DFT-PBEsol predicts that interstitial F in the stack W(110)/amorphous SiO2/W(110), with 1.8 additional O/nm² (at interface 1, 1.6 Å away from the last atomic plane of the electrode, 8.8×10¹³ cm⁻²) (remark: one site in one model; only its sign was checked against measurements) has a change in n-type Schottky barrier height, ΔSBH_n (positive with rising EWF) of 0.05 eV.
DFT-r2SCAN gives an N vacancy in a stack of monoclinic ZrO2(010) sandwiched between TiN(001) electrodes (depth in electrode 4.2 Å (from interface 1), coordination 6 Ti, sheet density 9.2×10¹³ cm⁻²) (remark: one site in one model; the oxide holds a little charge at the Fermi level; only its sign was checked against measurements) a change in n-type Schottky barrier height, ΔSBH_n (positive with rising EWF) of -0.01 eV.
DFT-HSE06 gives Al on Hf's site in a stack of amorphous HfO2 between Pt(111) electrodes (within the amorphous HfO2 layer, d = 3.1 Å from the electrode's outermost plane, interface 1, 6 O neighbours, 9.9×10¹³ cm^-2) (remark: one site in one model; run without spin; only its sign was checked against measurements) a change in n-type Schottky barrier height, ΔSBH_n (positive with rising EWF) of 0.20 eV.
DFT-r2SCAN gives F_i in a supercell of amorphous HfO2 between Ti3AlC(001) electrode slabs (at interface 1, 1.7 Å away from the last atomic plane of the electrode, 7.2×10¹³ cm⁻²) (remark: one site in one model; the oxide holds a little charge at the Fermi level; only its sign was checked against measurements) a change in n-type Schottky barrier height, ΔSBH_n (positive with rising EWF) of -0.01 eV.
DFT-PBEsol gives Cl_O in the W(110)/m-HfO2(010)/W(110) stack (1.9 Å from the outermost atomic plane of the electrode at interface 1, coordinated by 1 Hf and 2 W, 9.4×10¹³ cm⁻²) (remark: one site in one model; includes another atom's leaving its site; only its sign was checked against measurements) a change in n-type Schottky barrier height, ΔSBH_n (positive with rising EWF) of 0.04 eV.
DFT-HSE06 predicts that a Mo vacancy in a stack of amorphous Al2O3 between Mo(110) electrodes (4.4 Å inside the electrode from interface 1, at a site bonded to 14 Mo, 8.9×10¹³ per cm²) (remark: one site in one model; only its sign was checked against measurements) has a change in n-type Schottky barrier height, ΔSBH_n (positive with rising EWF) of 0.06 eV.
DFT-HSE06 predicts that C occupying one O lattice site in an orthorhombic-phase Hf0.5Zr0.5O2 stack with W(001) contacts on both sides (interface 1, first electrode layer from the oxide, 2 hafnium and 1 tungsten neighbours, N = 7.5×10¹³ cm⁻²) (remark: one site in one model; the defect moves or rebonds away from this site; only its sign was checked against measurements) has a change in n-type Schottky barrier height, ΔSBH_n (positive with rising EWF) of 0.00 eV.
DFT-r2SCAN predicts that an N vacancy in a stack of monoclinic HfO2(010) between TiN(001) electrodes with 3.7 more O per nm² (depth in electrode 4.2 Å (from interface 1), coordination 6 Ti, sheet density 9.4×10¹³ cm⁻²) (remark: one site in one model; includes a wider rearrangement of the stack; only its sign was checked against measurements) has a change in n-type Schottky barrier height, ΔSBH_n (positive with rising EWF) of 0.10 eV.
LAK gives F interstitial in a TaC(001)/monoclinic HfO2(001)/TaC(001) stack (at interface 1, 2.3 Å away from the last atomic plane of the electrode, 7.5×10¹³ cm⁻²) (remark: one site in one model; only its sign was checked against measurements) a change in n-type Schottky barrier height, ΔSBH_n (positive with rising EWF) of 0.19 eV.
DFT-HSE06 gives substitutional Al_Hf in a Mo(110)/m-HfO2(010)/Mo(110) stack with 5.6 excess O atoms per nm² (monoclinic HfO2 region, 3.3 Å away from the last atomic plane of the electrode at interface 1, bonded to 7×O, 9.4×10¹³ cm⁻²) (remark: one site in one model; includes another atom's leaving its site; only its sign was checked against measurements) a change in n-type Schottky barrier height, ΔSBH_n (positive with rising EWF) of 0.05 eV.
LAK predicts that Al_Hf in the TaN(001)–m-HfO2(001)–TaN(001) capacitor stack (3.2 Å from the electrode's outer plane at interface 1, in the monoclinic HfO2, at a site bonded to 1 N + 6 O, 7.5×10¹³ per cm²) (remark: one site in one model; the defect moves or rebonds away from this site; includes another atom's leaving its site; includes a wider rearrangement of the stack; only its sign was checked against measurements) has a change in n-type Schottky barrier height, ΔSBH_n (positive with rising EWF) of 0.09 eV.
LAK gives interstitial H in the stack Ru(0001)/amorphous SiO2/Ru(0001), with 1.1 additional O/nm² (at interface 1, 1.1 Å away from the last atomic plane of the electrode, 10.5×10¹³ cm⁻²) (remark: one site in one model; only its sign was checked against measurements) a change in n-type Schottky barrier height, ΔSBH_n (positive with rising EWF) of 0.36 eV.